Calculated properties

ordered GaP₀.₂As₀.₆Sb₀.₂ [Cm] / LAK / mh* (harmonic average over directions): 0.165 m_0
ordered IrGe₀.₂₅Si₀.₇₅ [R3] / DFT-LDA / D_calc: 14.48 g cm⁻³ / average nearest-neighbor distance ⟨dNN⟩: 2.465 Å / a-axis length: 6.676 Å / c-axis lattice parameter: 8.253 Å / ⟨d⟩ from the Ir site to its 13 NNs: 2.726 Å
BiAlO₃ [Pmm2] / WC (remark: doubtful) / DOS within ~0.2 eV of EF: 0.248 states/eV per atom
CaAgPO₄ [Cmcm] / MACE-MPA-0+D3(BJ) (machine-learned potential) / Hill shear modulus: 39.33 GPa / E_Hill: 104.0 GPa / Poisson's ratio (Voigt–Reuss–Hill average): 0.321 / longitudinal acoustic velocity (polycrystalline average): 5.807 km s⁻¹ / transverse elastic wave velocity in the polycrystal: 2.979 km s⁻¹ / Debye characteristic temperature from elastic data: 422.5 K
ZrN [P6₃/mmc] / GGA-PBE / DOS within ~0.2 eV of EF: 0.370 states/eV per atom
Lu2FeGa8 [P4/mmm] / PW91 / heat of formation: -0.41 eV/atom
Sn₂NBr, freestanding sheet, uniaxial ΔL/L0 = -0.8% along the in-plane direction orthogonal to a shortest lattice vector / GGA-PBE / in-plane strain perpendicular to the loading direction: 0.203 %
Fe₃Pb₂ [R3̄m] / LDA (VWN) / DOS within ~0.2 eV of EF: 0.621 states/eV per atom / spin polarization near the Fermi level: 7.82 % / maximum site-projected spin moment: 2.143 μ_B
TaCo2 [Fd-3m], -0.5% biaxial strain in the (111) plane / GGA-PBEsol / DOS within ~0.2 eV of EF: 1.351 states/eV per atom / spin polarization near the Fermi level: -18.44 % / maximum site-projected spin moment: 0.343 μ_B / E_strain: 1.346 meV per atom
CsSr₂AsI₂ [P6̄m2] / GW (G₀W₀@LDA) / calculated band gap: 1.05 eV
W3MoSe8 [Pmm2] / GGA-PBE / calculated band gap: 0.82 eV
VO [I4/mmm], P = 8 GPa / rSCAN / net magnetic moment μ: 0.00 μ_B/atom
In2GaPAs2 [Cm], -1% uniaxial strain along [001] / GGA-PBEsol / distance from As to its farthest first-shell neighbor: 2.641 Å / mean transverse strain ε_trans: 0.266 %
γ′-TaCo₃, +3% biaxial strain in (111), no Poisson relaxation / GGA-PBEsol / calculated band gap: 0.00 eV
ScZnAlO₄ [R3m], biaxial ε∥ = -2%, (0001) plane / GGA-PBEsol / E_strain: 8.881 meV per atom / mean in-plane stress (negative in compression): -6.853 GPa
B2 RuAl [Pm-3m] / GGA-PBE (remark: without LO-TO splitting) / highest phonon wavenumber at q = 0 (without LO–TO splitting): 305 1/cm
zinc-blende AlN, +1.6% biaxial strain in (001), no Poisson relaxation / GW (G₀W₀@PBE) / calculated band gap: 4.50 eV [observed: unstrained AlN (zinc blende, F-43m): band gap = 5.34 eV (indirect)]
HfSSe [R3m], +2.4% uniaxial deformation along [11̄00], cell otherwise fixed / r2SCAN+D3(BJ) / E_strain: 5.938 meV per atom / uniaxial tensile stress (negative in compression): 3.450 GPa
α-WO₃ [P4/nmm], biaxial ε∥ = +0.75%, (001) plane / PET-OMat-S (machine-learned potential) (remark: doubtful) / E_strain: 2.872 meV per atom / mean in-plane stress (negative in compression): 4.448 GPa
Na₂ReMoO₆ [R3̄] / MACE-MPA-0 (machine-learned potential) / atomic volume: 12.0 A^3/atom
Ga₆TeSe₃S₂, freestanding sheet / BLYP+D3 (remark: doubtful) / valence band maximum below the vacuum level: 5.61 eV
ordered PtGe₀.₂₅Si₀.₇₅ [Pm], keeping the Ni₄GeSi₃ lattice / GGA-PBEsol / average nearest-neighbor distance ⟨dNN⟩: 2.323 Å / ⟨d⟩ from the Pt site to its 10 NNs: 2.487 Å
HfNbSi₂O₈ [P2], -3.6% uniaxial deformation along [100], cell otherwise fixed / PET-OMAD-S (machine-learned potential) / E_strain: 10.25 meV per atom / uniaxial tensile stress (negative in compression): -8.660 GPa
SrMgSe2 [P4/mmm] / MACE-MPA-0 (machine-learned potential) / atomic volume: 26.9 A^3/atom
CrSn2 [P6422] / GGA-PBE (remark: not the ground state) / a-axis length: 5.372 Å / c-axis lattice parameter: 7.809 Å / D_calc: 7.386 g cm⁻³ / average nearest-neighbor distance ⟨dNN⟩: 3.020 Å
ordered NbMoSe₂.₅Te₁.₅ [Pm] / PBE+D3(BJ) / shortest Mo–neighbor distance in the first coordination shell: 2.541 Å / distance from Mo to its farthest first-shell neighbor: 2.722 Å
Rb₂MnSn₂O₆ [C222₁] / PBE+U / net magnetic moment μ: 0.46 μ_B/atom
W2MoO9 [Cmmm], +3% uniaxial strain along [001] / GGA-PBE / E_strain: 19.92 meV per atom / uniaxial tensile stress (negative in compression): 15.08 GPa
CoNi3Si8 [Cmmm] / MS2 / atomic volume: 12.8 A^3/atom
WCoSi [Pnma] / GGA-PBE / atomic volume: 12.6 A^3/atom
Sc₂BiO₄I [P4/mmm] / GW (G₀W₀@PBEsol) / calculated lowest direct bandgap: 3.842 eV
SnO [Pmn2₁], P = 1 GPa / HSE / calculated band gap: 2.07 eV [observed: SnO (P4/nmm) at ambient pressure: band gap = 0.7 eV (indirect, optical absorption)]